According to HSE06, CsH4P2Rb (Pm, #6) has a volume per atom of 26 Å3/atom.
At the r2SCAN+rVV10 level, K2PRb (Fm-3m, #225) shows a density of 2.61 g cm⁻³, a decomposition energy ΔEd (compound minus competing phases) of -2 meV/atom and a cohesive energy of the solid of 1.90 eV/atom.